orthorhombic Ag5 Cl2 P1 Se4 (#38) | r²SCAN | zz component of the P electric-field-gradient tensor in its principal axis system -0.46 ×10²¹ V/m² | ηQ(P) 0.93 | zz component of the Cl electric-field-gradient tensor in its principal axis system -6.33 ×10²¹ V/m² | ηQ(Cl) 0.12 | modulus of the chlorine nuclear quadrupole coupling e²Qq/h 12.5 MHz | highest pure quadrupole resonance frequency of chlorine 6.27 MHz
ferroelectric LiTaO3 (R3c) | r²SCAN | zz component of the Li electric-field-gradient tensor in its principal axis system 0.084 ×10²¹ V/m² | ηQ(Li) 0.00 | modulus of the lithium nuclear quadrupole coupling e²Qq/h 0.081 MHz | highest pure quadrupole resonance frequency of lithium 0.041 MHz | zz component of the Ta electric-field-gradient tensor in its principal axis system 4.15 ×10²¹ V/m² | ηQ(Ta) 0.00
trigonal Cd1 Cl6 K1 Np1 (#163) | r2SCAN+U | zz component of the K electric-field-gradient tensor in its principal axis system -0.123 ×10²¹ V/m² | ηQ(K) 0.00 | modulus of the potassium nuclear quadrupole coupling e²Qq/h 0.180 MHz | highest pure quadrupole resonance frequency of potassium 0.090 MHz | zz component of the Cd electric-field-gradient tensor in its principal axis system 0.46 ×10²¹ V/m² | ηQ(Cd) 0.00
Li2PaPuCl8 (P-1) | r2SCAN+U | zz component of the Li electric-field-gradient tensor in its principal axis system 0.07 ×10²¹ V/m² | ηQ(Li) 0.56 | modulus of the lithium nuclear quadrupole coupling e²Qq/h 0.065 MHz | highest pure quadrupole resonance frequency of lithium 0.034 MHz